| Crystal | Symmetry | Case | Theory | Result |
|---|---|---|---|---|
| orthorhombic MoNi | Pmma | in the unit cell of MoPt | DFT-r2SCAN | near-Fermi-level density of states (DOS, window half-width ≈ 0.2 eV) 1.000 states/eV per atom; mean Fermi speed 2.911 10⁵ m/s |
| trigonal SnSi7 | P3m1 | +3.6% (0001) biaxial strain, out-of-plane dimension fixed | DFT (LDA) | near-Fermi-level density of states (DOS, window half-width ≈ 0.2 eV) 0.092 states/eV per atom; strain energy 32.69 meV/atom; average in-plane stress (tensile positive) 6.369 GPa |
| VRu2Zn | P4/mmm | - | DFT-r2SCAN | near-Fermi-level density of states (DOS, window half-width ≈ 0.2 eV) 0.643 states/eV per atom; mean Fermi speed 3.699 10⁵ m/s; unscreened plasma energy averaged over polarisation directions 4.833 eV; intraband plasma frequency ωp (E ∥ ab) 5.449 eV; bare c-axis plasma frequency ωp,c 3.271 eV; direction-averaged ρλ 9.803 10⁻¹⁶ Ω m² |
| CoB | Pnma | -1.6% biaxial strain in the (001) plane | DFT-r2SCAN | near-Fermi-level density of states (DOS, window half-width ≈ 0.2 eV) 0.160 states/eV per atom; strain energy 6.495 meV/atom; average in-plane stress (tensile positive) -8.969 GPa |